According to DFT-r2SCAN, a substitutional Pt impurity at the Pd site (PtPd) in Ti6PdAu in No. 200 (1/4 substitution) has a mean density of states in a window of roughly ±0.4 eV centred on EF of 1.128 states/eV per atom.
At the DFT-HSE06 level, Re substituting for W in β-WB in Cmcm (1 in 14) shows a mean density of states in a window of roughly ±0.4 eV centred on EF of 0.303 states/eV per atom.